Computed values

When RuTaTe4 (space group Pmn21, #31) (r2SCAN-relaxed structure, a < b < c) is calculated with DFT (PBEsol) (remark: without dispersion, so weakly bound layers or chains may lie too far apart), the ballistic conductance per unit area across the (001) plane is 0.0624 ×10¹⁵ S/m², the ballistic conductance per unit area across the (100) plane is 0.242 ×10¹⁵ S/m², the ballistic conductance per unit area across the (010) plane is 0.0868 ×10¹⁵ S/m², the ballistic conductance per unit area across the (110) plane is 0.233 ×10¹⁵ S/m², the ballistic conductance per unit area across the (101) plane is 0.234 ×10¹⁵ S/m² and the ballistic conductance per unit area across the (011) plane is 0.0832 ×10¹⁵ S/m².
When gaseous Mo(N(CH3)2)3(OSiH3) is calculated with ωB97X-D3(BJ), the dipole moment μ is 2.41 D.
We ran LAK on r²SCAN geometries on an H atom (neighbours In at 1.77 Å (which has 4 O), Zn at 1.99 Å (4 O); nearest O at 2.53 and 2.76 Å) at an O vacancy holding one H (charge -1; as H on metal; the missing O was bonded to 2 In and 1 Zn; nearest metals In at 2.0 Å, Zn at 2.3 Å, In at 2.5 Å, Ga at 2.8 Å and Ga at 3.4 Å) in a-InGaZnO (In:Ga:Zn = 3:2:1) (remark: such values missed their lab check, which had only other elements; a learned potential made the glass; it may ionize in a larger cell; metals trap two of the electrons, and in HSE06 such forms are almost never as stable as charge +1) and found that its nuclear quadrupole coupling constant C_Q of ²H is 0.068 MHz and its electric field gradient asymmetry parameter is 0.08.
We ran r²SCAN on r²SCAN+rVV10 geometries on a C atom (bonded to 3 H, and to 3 Ru of the surface) of intact adsorbed CH2 on Ru(0001) surface with a monolayer of hydrogen adsorbed at fcc hollow sites (areal coverage of 0.99 per square nanometer) (remark: a bond of the surface opens) and found that its Bader atomic charge q(C) in the electronic ground state is -0.48 e, its q_Bader(C) with the core hole (hole charge included) is -1.18 e and its gain in QTAIM electron population of the adsorbate due to the core hole (exaggerates the charge transfer) is 0.65.
When the reaction Zn* + 2 F* + SiBr4(g) → Zn vacancy + ZnFBr(g) + SiFBr3(g) at a top Zn atom (originally bonded to 4 F and 1 O) on fluorinated wurtzite ZnO (10-10) surface with an F coverage of 11.9 nm⁻² (1.34 nm² surface cell) is calculated with ωB97M-V//r²SCAN+rVV10 (remark: r2SCAN+rVV10 missed its lab check on which materials etch; the surface is metastable, as it has a lower form), the net reaction energy per atom removed is 1.28 eV.
When a C atom (bonded to 2 O and C, and to O of the surface) of intact adsorbed acetic acid on clean m-HfO2(-111) (areal coverage of 0.76 per square nanometer) is calculated with r²SCAN ΔSCF on r²SCAN+rVV10 geometries (remark: its lab check passed, but had no case like this; at best metastable, as a reacted form is lower), the C 1s binding energy (referenced to the vacuum level of the adsorbate-free surface, calibrated to one measured line) is 294.36 eV.
When the reaction Ru(dmbd)(CO)3 → Ru(dmbd)(CO)2* + CO (neutral ligand's displacement; dmbd = 2,3-dimethylbutadiene) on hydroxylated α-Al2O3(0001), with 15.3 bridging OH per nm² (1.37 nm² cell) is calculated with ωB97M-V//r²SCAN+rVV10 (remark: not checked against measurements), the adsorption energy before reaction (negative if bound) is -0.67 eV, the reaction energy after desorption of the gaseous product, relative to the separated reactants is 0.36 eV, the reaction energy at the most stable site found, from separated reactants to separated products is 0.20 eV, the energy of reaction from isolated reactants to adsorbed products, before any product desorbs is 0.12 eV and the E_des (product) is 0.24 eV.
When one Cs atom on free-standing pristine monolayer 1T-ZrS2 (where it lands) is calculated with r²SCAN+rVV10, the Bader effective charge of Cs, positive for electron loss is 0.90 e and the shortest Cs–S interatomic distance is 3.37 Å.
We ran r²SCAN+rVV10 on ZrO2, polar orthorhombic phase (Pca21) ((001) film, biaxial strain ε = +2%, uniform switching, tetragonal pathway) and found that its anion switching displacement relative to the cations (mean) is 0.526 Å and its path-averaged effective charge of an anion is -1.88 e.
When an ordered monolayer of the aminosilane C16H21NSi (O-H* + R-SiMe2(NMe2) → O-SiMe2R* + HNMe2, R = biphenyl-4-yl) on OH-terminated α-quartz SiO2(0001) with 9.7 geminal OH groups per nm² (surface density 1.95 molecules per nm², 2 in each cell) is calculated with rev-vdW-DF2, the ⟨N_bonds⟩ (molecule–surface) is 1 per molecule and the average Si–O bond length (molecule–surface) is 1.70 Å.
We ran CCSD(T)//ωB97X-D3(BJ) on the gas-phase ion-pair formation e⁻ + GeH2(OH) → GeH2⁺ (as loosely held pieces) + OH⁻ + e⁻ (remark: not checked against measurements) and found that its thermochemical reaction threshold ΔE(0 K) is 10.26 eV.
We ran DD-r²SCAN + one-dimensional multiphonon theory with HSE06 coupling on a Ca substitutional on Ga complexed with the N vacancy in wurtzite GaN (spin magnetic moments of 0 and 1 μB in charge states +2 and +1, respectively) (remark: such values missed their lab check badly, and real capture can be far faster) and found that its direct MPE hole capture cross section at 300 K (initial charge +1) is 2.4e-17 cm².
We ran r²SCAN+rVV10 on HfO2 with tantalum on 12.5% of its cation sites and charge-compensating vacancies on 3.12% of its cation sites, in the polar orthorhombic Pca2_1 phase (stress-free, single Hf27Ta4O64 special quasirandom structure, collective polarization reversal through the Pbcm intermediate with oxygen crossing the cation planes) (remark: not checked against measurements) and found that its ferroelectric switching barrier is 162.3 meV per formula unit, its reaction energy of polarization switching, E_final − E_initial, without dopant rearrangement is -2.9 meV per formula unit and its c-axis spontaneous polarization, half the polarization change on switching is 67.8 μC cm⁻².
When the band of the twist of SiH2 bonded to two Ge (one mode per cell) at the reacting site before the step Cl* + H* → HCl(g) (with both atoms from the first of two neighbouring top atoms that aren't dimerised (SiH-Cl and SiH-H); each site atom also has an outer H) on otherwise H-covered Ge(001)-2×1, with its top layer of Si (cell area 2.6 nm²) is calculated with rev-vdW-DF2 (remark: not checked against measurements), the per-cell infrared absorption intensity for light polarized normal to the surface is 0.0 km/mol.
When polar orthorhombic (Pca21) ZrO2 with Al on 6.25% of the cation sites and W on 3.12% of the cation sites (stress-free, one quasi-random Zr29Al2WO64 cell, single domain, axis 1 the long one and 3 along the polarization as counted from fluorite) is calculated with DFT (PBEsol) (remark: not checked against measurements), the stress-form piezoelectric constant (e33) is -2.27 C/m², the stress-form piezoelectric constant (e31) is -2.65 C/m², the stress-form piezoelectric constant (e32) is -2.39 C/m², the stress-form piezoelectric constant (e15) is -0.40 C/m² and the stress-form piezoelectric constant (e24) is 0.90 C/m².
We ran DFT (r2SCAN) on a Si substitutional on Hf complexed with an O interstitial in ordered Hf0.5Zr0.5O2 (space group Pc, #7) (ordered alloy, ground-state structure in each charge state) (remark: not checked against measurements) and found that its P_min (q = -2, EF at VBM), lowest principal value of the elastic dipole tensor Pij (P > 0 for expansion) is -0.5 eV, its middle of the three eigenvalues of the elastic dipole P, charge state q = -2, Fermi level pinned at the VBM, P > 0 for expansion is 5.7 eV and its maximum eigenvalue of the elastic dipole tensor Pij for q = -2 and EF = E_VBM (positive = expansive) is 25.9 eV.
When the reaction MoF5* + H2 → MoHF4* + HF on β-Si3N4(0001) with 6.0 OH and 6.0 NH per nm², carrying the product of O-H* + MoF6 → O-MoF5* + HF (1.50 nm² cell, gas at 10 Pa) is calculated with transition-state theory on r²SCAN+rVV10 (remark: not checked against measurements; the slab has a lower form), the base-10 logarithm of the product desorption rate constant in s⁻¹ at 250 °C is 10.4 and the log10 of the reactive sticking probability at 250 °C is -16.2.
When CCC(ads) → C2(ads) + C(ads) on Rh(111) is calculated with harmonic transition-state theory on r²SCAN+rVV10//rev-vdW-DF2 (remark: the same calculation in rev-vdW-DF2 missed its lab check on barriers; the barrier may be too low, as DFT didn't follow the whole path; the slab's lower magnetic state isn't used), the decadic logarithm of the forward rate coefficient in s⁻¹ at 200 °C is 1.1, the decadic logarithm of the forward rate coefficient in s⁻¹ at 300 °C is 3.2, the decadic logarithm of the forward rate coefficient in s⁻¹ at 400 °C is 4.7 and the log10 of the reverse rate constant in s⁻¹ at 300 °C, per site at unit coverages is -0.1.
When AlO* → Al* + O* on Mo(321) is calculated with harmonic transition-state theory on rev-vdW-DF2 (remark: this method missed its lab check on barriers), the decadic logarithm of the forward rate coefficient in s⁻¹ at 200 °C is 4.9, the decadic logarithm of the forward rate coefficient in s⁻¹ at 300 °C is 6.3, the decadic logarithm of the forward rate coefficient in s⁻¹ at 400 °C is 7.3 and the log10 of the reverse rate constant in s⁻¹ at 300 °C, per site at unit coverages is 7.5.
We ran DFT (r2SCAN) on a Zn atom (bonded to 4 O; 2.80 Å from the defect) at an O vacancy holding two H (charge +2; as one H on metal and a hydroxyl; the missing O was bonded to 2 Ga and 1 Zn; nearest metals Ga at 1.7 Å, Zn at 1.9 Å, Ga at 2.5 Å, Ga at 3.1 Å and In at 3.5 Å) in a-InGaZnO (In:Ga:Zn = 1:3:2) (remark: such values missed their lab check; a learned potential made the glass) and found that its ⁶⁷Zn quadrupole coupling constant (C_Q) is -19.4 MHz and its electric field gradient asymmetry parameter is 0.83.
When one Al atom on free-standing monolayer 1H-MoS2 with one S vacancy in the upper face, at 4% biaxial tension is calculated with rev-vdW-DF2 on r²SCAN+rVV10 geometries (remark: not checked against measurements), the out-of-plane diffusion barrier across the sheet from the top side, from the landing site is 2.68 eV and the ΔE‡ for upward passage through the sheet, relative to the landing site on the lower face is 1.89 eV.
We ran DFT (r2SCAN) on a Ga atom (bonded to 4 O at 1.85 to 1.93 Å) in amorphous InGaZnO4 of low density (5.24 g/cm³) (defect-free, quenched sample 2) (remark: such values missed their lab check; a learned potential made the glass) and found that its C_Q (e²qQ/h) of ⁷¹Ga is -18.3 MHz and its electric field gradient asymmetry parameter is 0.55.
When interstitial H near the interface of SiO2 on the polar faces of GaN (N-face (000-1) GaN against a-SiO2, interface 2, 3.9 Å into the amorphous side, neighbours 1 O (charge +1) or 1 Ga (charge -1)) is calculated with TASK (remark: one site in one model; shallow levels aren't counted; probably a metastable form), the preferred charge state in the p-type limit (Fermi level at the GaN VBM) is 1 e and the q(EF = E_CBM), GaN is -1 e.
When wurtzite Al0.67Sc0.33N with Y on 8.33% of the cation sites ((0001) film at +2% biaxial strain, one quasi-random Al28Sc16Y4N48 cell, lowest unconstrained path found for polarization reversal in 48 formula units) is calculated with DFT (LDA) (remark: not checked against measurements), the ferroelectric switching barrier is 35.7 meV per formula unit.